{"formula": "AlGaB₂N₄", "sg": "#38", "case": "(001) plane strained biaxially by +0.8%", "xc": "r²SCAN", "frequency of the lowest Γ-point optical mode (negative values denote imaginary frequencies) [cm^-1]": 203.2, "average lattice thermal conductivity at room temperature [W/m·K]": 49.33, "directionally averaged lattice thermal conductivity at room temperature without isotope scattering [W/m·K]": 51.55}